KBaBi [Pnma] by HSE06+D3 -> net spin moment 0.00 Bohr magnetons per atom
barium dibromide [Pbcm] by r2SCAN+rVV10 -> net spin moment 0.00 Bohr magnetons per atom
SrNiIn4 [Cmcm] by r2SCAN+rVV10 -> net spin moment 0.00 Bohr magnetons per atom
tin ditelluride [P-3m1] by PBEsol -> net spin moment 0.00 Bohr magnetons per atom
NaNbOCl4 [C2] by r2SCAN+rVV10 -> net spin moment 0.00 Bohr magnetons per atom
AlAsO4 [I-4] by HSE06 -> net spin moment 0.00 Bohr magnetons per atom
InSb3Te2 [P-3m1] by r2SCAN+rVV10 -> net spin moment 0.00 Bohr magnetons per atom
TiGe2OF6 [C2] by rev-vdW-DF2 -> net spin moment 0.00 Bohr magnetons per atom
SrBe3P3 [Pm-3n] by PBEsol -> net spin moment 0.00 Bohr magnetons per atom
Sr2PtZnGe2 [P-6m2] by r2SCAN+rVV10 (remark: the magnetic order is undecided) -> net spin moment 0.00 Bohr magnetons per atom
InSiHS [P-3m1] by r2SCAN+rVV10 -> net spin moment 0.00 Bohr magnetons per atom
sodium rhenate(VII) [I41/amd] by r2SCAN -> net spin moment 0.00 Bohr magnetons per atom
CaGe3Sb3Te [P4/mmm] by r2SCAN (remark: the magnetic order is undecided) -> net spin moment 0.05 Bohr magnetons per atom
Ni3Ga7 [Im-3m] by r2SCAN -> net spin moment 0.00 Bohr magnetons per atom
Na2PtSe2 [Cmc21] by r2SCAN+rVV10 -> net spin moment 0.00 Bohr magnetons per atom
La2Zr3O9 [P-3c1] by r2SCAN -> net spin moment 0.00 Bohr magnetons per atom
CsBiTi2O6 [P4/mmm] by r2SCAN+rVV10 -> net spin moment 0.00 Bohr magnetons per atom
sodium tetrahydroaluminate [P-6] by r2SCAN -> net spin moment 0.00 Bohr magnetons per atom
Ga2Si3O7 [Cmc21] by r2SCAN+rVV10 -> net spin moment 0.00 Bohr magnetons per atom
Li9Cu5Si5 [R3m] by r2SCAN -> net spin moment 0.00 Bohr magnetons per atom
BaTcRuB2 [I-4m2] by r2SCAN -> net spin moment 0.00 Bohr magnetons per atom
LuAlWO6 [P312] by r2SCAN+rVV10 -> net spin moment 0.00 Bohr magnetons per atom
germanium(II) bromide [P-3m1] by rev-vdW-DF2 -> net spin moment 0.00 Bohr magnetons per atom
Rb3YF6 [R-3] by r2SCAN -> net spin moment 0.00 Bohr magnetons per atom
Li2ZnTeS [P3m1] by r2SCAN -> net spin moment 0.00 Bohr magnetons per atom
potassium gallium disulfide [R-3m] by r2SCAN -> net spin moment 0.00 Bohr magnetons per atom
BaPbSn4 [P6/mmm] by r2SCAN -> net spin moment 0.00 Bohr magnetons per atom
Li4H3 [R-3m] by rev-vdW-DF2 -> net spin moment 0.00 Bohr magnetons per atom
NaMgHfH5 [P3m1] by r2SCAN -> net spin moment 0.00 Bohr magnetons per atom
CsB(OH)4·2H2O [Cc] by r2SCAN -> net spin moment 0.00 Bohr magnetons per atom
PbSi2O6 [C2] by r2SCAN -> net spin moment 0.00 Bohr magnetons per atom
BiPtS [P213] by r2SCAN -> net spin moment 0.00 Bohr magnetons per atom